compound & space group & case & method & remark & result \\
\hline
C2SeSnZr4 & P-6m2 & biaxial ε_∥ = -2.25%, (0001) plane & r2SCAN & - & strain normal to the (0001) plane 1.588 % \\
Cs2InCl5 & P4/mmm & - & HSE06+BSE & - & binding energy of the lowest direct exciton 1.481 eV; energy of the lowest bright exciton 3.442 eV; refractive index at 589 nm with excitons 1.737 \\
CaSc2O4 & Pnma & at 10 GPa & ωB97X & - & calculated smallest direct gap 10.49 eV \\
TaMnPd6 & P4/mmm & at 10 GPa & r2SCAN & - & volume 14.4 Å³/atom \\
germanium carbide (GeC) & P-4m2 & constrained to the SiC lattice & LAK & - & density of states within about 0.2 eV of the Fermi level 0.274 states/eV per atom \\
Co4Mn2Pt3 & C2/m & - & PBEsol & - & net moment 1.48 μB/atom \\
A15 PbV3 & Pm-3n & - & HSE06 & - & density of states within about 0.2 eV of the Fermi level 0.701 states/eV per atom \\
Au2InY2 & P4/mbm & - & WC & doubtful: it includes the strain energy of another functional's geometry & energy of formation -0.88 eV/atom \\